Calculated properties

Crystal & Space group & System & Theory & Remark & Result \\
\hline
GaO & Immm & (010) surface, 9.9 Å film & HSE06 & - & surface energy σ 0.50 J/m2 \\
V$_6$MnIn & Pm$\bar{3}$, No. 200 & - & SOGGA11 & - & electronic density of states near the Fermi level (within about 0.4 eV) 1.029 states/eV per atom \\
Ba$_4$PtPd$_2$ & I$\bar{4}$2d, No. 122 & neutral V$_{Pt}$ defect, calculated in a cell of 28 atoms & r2SCAN & - & mean outward NN displacement Δr around the defect 0.109 Å; largest atomic shift in the host crystal 0.157 Å \\
Au3AgZn4 & R-3m & - & r2SCAN & - & lattice parameter a 4.449 Å; length of lattice vector c 21.82 Å \\
Cr$_2$MoCo$_5$ & Cmmm, No. 65 & - & SCAN+rVV10 & - & computed bandgap 0.00 eV \\
La2Ni2O5 & P42/m & (110) surface, 9.3 Å film & r2SCAN & - & electron affinity (EA) 1.71 eV \\
TaMoS$_4$ & Pmma, No. 51 & 2D slab, layer count 3 & r2SCAN & - & electronic density of states near the Fermi level (within about 0.2 eV) 0.412 states/eV per atom \\
(110)-oriented V$_2$Pt$_3$Zn surface & P4/mmm, No. 123 & 5.8 Å thick & PBEsol & - & work function Φ 4.91 eV \\
SrCdAsI & R-3m & sheet, 2 layers & HSE06+D3 & - & cleavage energy 0.13 J/m2 \\
ordered Ba$_{0.5}$Sr$_{0.5}$Ca$_2$PSb & I4mm, No. 107 & - & HSE06 & - & elastic Debye temperature θ$_D$ 195.1 K \\
KLi7O4 & P-43m & - & PBEsol & - & heat of formation -1.56 eV atom⁻¹ \\
CaIrP & - & (100)-cut slab, ca. 8 Å thick, in the ordered crystal's own setting & HISS & - & computed bandgap 0.00 eV \\
CdSnAs$_2$ & P$\bar{4}$m2, No. 115 & neutral V$_{Sn}$ defect, 32-atom supercell, referenced to the pure elements & r2SCAN+D3(BJ) & doubtful & ΔE$_f$ 3.25 eV \\
(110)-oriented GaAlNP surface & Pmc2$_1$, No. 26 & 6.1 Å thick & r2SCAN+D3(BJ)-ATM & - & E$_{vac}$ − E$_{VBM}$ 5.89 eV \\
(11$\bar{2}$0)-oriented InAl$_2$PSb$_2$ surface & P3m1, No. 156 & 4.3 Å thick & LDA & - & E$_{vac}$ − E$_{VBM}$ 5.47 eV \\
In$_2$BiTe & Cmcm, No. 63 & - & r2SCAN & - & heat of formation -0.18 eV atom⁻¹ \\
IrMoO$_5$ & Amm2, No. 38 & - & BLYP & doubtful: the average over energy may be far from the value at the Fermi level itself, and can even change the other way & electronic density of states near the Fermi level (within about 0.4 eV) 0.372 states/eV per atom \\
Mg$_4$IrCu$_3$ & P4/mmm, No. 123 & neutral V$_{Cu}$ defect (site 1 of 3), calculated in a cell of 32 atoms & r2SCAN-L & - & electronic density of states near the Fermi level (within about 0.4 eV) 0.376 states/eV per atom \\
(110)-oriented Rb$_4$Hg$_2$O surface & C2/m, No. 12 & 12.3 Å thick & LDA & doubtful: it includes the strain energy of another functional's geometry & surface energy σ 0.20 J/m2 \\
Al$_2$BAs$_3$ & Imm2, No. 44 & - & optPBE-vdW & - & volume 20.3 Å^3/atom \\
(100)-oriented GdPt$_2$Ge$_2$ surface & P4/nmm, No. 129 & 6.4 Å thick & PBEsol & doubtful & spin polarisation in the vicinity of the Fermi level -26.60 % \\
ordered Sc$_{0.625}$Al$_{0.375}$N & P4mm, No. 99 & neutral V$_{Al}$ defect (site 2 of 2), calculated in a cell of 32 atoms & r2SCAN & doubtful: the moment doesn't fit the electron count, so bands are partly filled on this k-mesh & net spin magnetisation per cell 2.482 μ_B; largest on-site spin moment 0.619 μ_B \\
(0001)-oriented PtPd$_3$Bi$_8$ surface & R$\bar{3}$, No. 148 & 11.7 Å thick & HISS & - & computed bandgap 0.00 eV \\
NiTa$_2$Se$_6$ & C2/m, No. 12 & - & r2SCAN+D3(BJ) & - & electronic density of states near the Fermi level (within about 0.2 eV) 0.167 states/eV per atom \\
Sc$_3$Au$_3$Zn$_2$Sn & Amm2, No. 38 & - & vdW-DF3-opt2 & - & electronic density of states near the Fermi level (within about 0.4 eV) 0.481 states/eV per atom \\
Ca4AuAg2 & R-3m & neutral C interstitial, 28-atom cell & HSE06 & - & electronic density of states near the Fermi level (within about 0.4 eV) 0.498 states/eV per atom \\
Sc2BiSbSe6 & Cm & - & r2SCAN+D3(BJ) & - & heat of formation -1.14 eV atom⁻¹ \\
La$_4$PSe$_2$S & I4/mmm, No. 139 & - & SevenNet-l3i5 (machine-learned potential) & - & elastic Debye temperature θ$_D$ 257.1 K \\
AgPbBr3 & Pm & neutral Pb vacancy, 35-atom cell & r2SCAN & - & computed largest energy gap near the Fermi level 2.907 eV; computed E$_{gap}$ (HOMO-LUMO) 0.000 eV \\
pyrite-type FeTe2 & Pa-3 & (001) surface, 15.4 Å film & r2SCAN & - & electron affinity (EA) 4.54 eV \\
(100)-oriented MgMnP surface & P4/nmm, No. 129 & 3.7 Å thick & HSEsol & - & electronic density of states near the Fermi level (within about 0.2 eV) 0.125 states/eV per atom; spin polarisation in the vicinity of the Fermi level 82.16 %; largest on-site spin moment 4.158 μ_B \\
Au$_4$Zn$_3$In & P4/mmm, No. 123 & neutral Zn$_{Au}$ defect, 32-atom supercell, referenced to the pure elements & mBEEF & doubtful: it includes the strain energy of another functional's geometry & ΔE$_f$ 0.29 eV \\